DFT results

* PtPdCo (C2/m): r²SCAN Pd quadrupolar coupling constant CQ (absolute value) 43.5 MHz, position of the highest-frequency peak in the palladium NQR spectrum 13.0 MHz
* Ga₂GeS (I4̄2d): r²SCAN Ge quadrupolar coupling constant CQ (absolute value) 2.61 MHz, position of the highest-frequency peak in the germanium NQR spectrum 0.435 MHz, S-site Vzz 1.09 ×10²¹ V/m², EFG asymmetry (S) 0.00, S quadrupolar coupling constant CQ (absolute value) 1.82 MHz, position of the highest-frequency peak in the sulfur NQR spectrum 0.911 MHz
* C₁₀H₁₆MnO₉S (P2₁): r2SCAN+rVV10 S quadrupolar coupling constant CQ (absolute value) 42.7 MHz, position of the highest-frequency peak in the sulfur NQR spectrum 22.8 MHz
* PdCuLiF₆ (Pc): r2SCAN+U Cu quadrupolar coupling constant CQ (absolute value) 130 MHz, position of the highest-frequency peak in the copper NQR spectrum 65.4 MHz
* Sc2HfP (Cmcm): r²SCAN Hf quadrupolar coupling constant CQ (absolute value) 1648 MHz, position of the highest-frequency peak in the hafnium NQR spectrum 348 MHz, P-site Vzz -2.13 ×10²¹ V/m², EFG asymmetry (P) 0.92
* Al₂Cs₂Sb₂O₇ (P3̄m1): r²SCAN Al quadrupolar coupling constant CQ (absolute value) 3.32 MHz, position of the highest-frequency peak in the aluminum NQR spectrum 0.996 MHz, Sb-site Vzz -32.7 ×10²¹ V/m², EFG asymmetry (Sb) 0.00, Sb quadrupolar coupling constant CQ (absolute value) 430 MHz, position of the highest-frequency peak in the antimony NQR spectrum 129 MHz
* NaUBrCl4 (C2/m): r2SCAN+U Br quadrupolar coupling constant CQ (absolute value) 104 MHz, position of the highest-frequency peak in the bromine NQR spectrum 52.8 MHz
* Cs2TiTa6O18 (P-3m1): r²SCAN Ti quadrupolar coupling constant CQ (absolute value) 0.223 MHz, position of the highest-frequency peak in the titanium NQR spectrum 0.048 MHz, Ta-site Vzz 4.56 ×10²¹ V/m², EFG asymmetry (Ta) 0.44, Ta quadrupolar coupling constant CQ (absolute value) 350 MHz, position of the highest-frequency peak in the tantalum NQR spectrum 73.5 MHz
* CoHfSi₃ (Cmmm): r²SCAN Co quadrupolar coupling constant CQ (absolute value) 14.8 MHz, position of the highest-frequency peak in the cobalt NQR spectrum 3.11 MHz
* CrTiGe (I4/mmm): r²SCAN Cr quadrupolar coupling constant CQ (absolute value) 3.76 MHz, position of the highest-frequency peak in the chromium NQR spectrum 1.89 MHz, Ge-site Vzz 0.27 ×10²¹ V/m², EFG asymmetry (Ge) 0.00, Ge quadrupolar coupling constant CQ (absolute value) 1.30 MHz, position of the highest-frequency peak in the germanium NQR spectrum 0.217 MHz
* ZrZn2Si (P4/mmm): r²SCAN Zn quadrupolar coupling constant CQ (absolute value) 13.5 MHz, position of the highest-frequency peak in the zinc NQR spectrum 3.58 MHz, Si-site Vzz 5.60 ×10²¹ V/m², EFG asymmetry (Si) 0.00
* V₂Ti₂C₃ (C2/m): r²SCAN V quadrupolar coupling constant CQ (absolute value) 7.98 MHz, position of the highest-frequency peak in the vanadium NQR spectrum 1.66 MHz
* PdS2O6F2 (P-3): r2SCAN+rVV10 O quadrupolar coupling constant CQ (absolute value) 8.38 MHz, position of the highest-frequency peak in the oxygen NQR spectrum 2.49 MHz, F-site Vzz 24.5 ×10²¹ V/m², EFG asymmetry (F) 0.00
* CoMo₂VP₄ (P3̄m1): r²SCAN Mo quadrupolar coupling constant CQ (absolute value) 2.12 MHz, position of the highest-frequency peak in the molybdenum NQR spectrum 0.637 MHz, Co-site Vzz 0.43 ×10²¹ V/m², EFG asymmetry (Co) 0.29, Co quadrupolar coupling constant CQ (absolute value) 4.33 MHz, position of the highest-frequency peak in the cobalt NQR spectrum 0.919 MHz
* MoTiNiO₆ (P4₂nm): r2SCAN+U Ti quadrupolar coupling constant CQ (absolute value) 2.14 MHz, position of the highest-frequency peak in the titanium NQR spectrum 0.458 MHz, Mo-site Vzz -2.17 ×10²¹ V/m², EFG asymmetry (Mo) 0.10, Mo quadrupolar coupling constant CQ (absolute value) 1.16 MHz, position of the highest-frequency peak in the molybdenum NQR spectrum 0.346 MHz
* Pd2Pt3Zn (Fddd): r²SCAN Zn quadrupolar coupling constant CQ (absolute value) 2.82 MHz, position of the highest-frequency peak in the zinc NQR spectrum 0.824 MHz